formula	space group	case	theory	remark	surface energy [J/m2]
vacancy-ordered double perovskite Rb2SnBr6	Fm-3m	(111) surface, 12.3 Å film	DFT (PBEsol)	-	0.06
HfO2	P42/nmc	(100) surface, 3.6 Å film	DFT (PBE)	doubtful: it includes the strain energy of another functional's geometry	0.86
NaAuSe	P63/mmc	(11-20) surface, 4.4 Å film	r2SCAN+D3(BJ)	-	0.52
MgZnO2	P3m1	(11-20) surface, 6.5 Å film	optB86b-vdW	doubtful: it includes the strain energy of another functional's geometry	1.40